trigonal MoMn$_3$Si$_2$C$_2$ (space group #156) was studied in r²SCAN, where its density equals 6.34 g cm⁻³, its E$_{hull}$ (compound itself excluded from the hull) equals 189 meV/atom, its cohesion energy equals 5.08 eV atom⁻¹ and its density of states at the Fermi level equals 0.38 per eV per atom.
Ni₂ZnB₂ (space group Cmmm, #65) was studied in r²SCAN, where its magnetic moment equals 0.00 μB/atom.
monoclinic Ca$_3$LaGaSb$_4$ (space group #14) was studied in r²SCAN+rVV10, where its formation energy from the elements equals -1.09 eV atom⁻¹.
Within r²SCAN, tetragonal CuCr$_5$S$_8$ (space group #119) is found to have a volume of 17.6 Å³ per atom.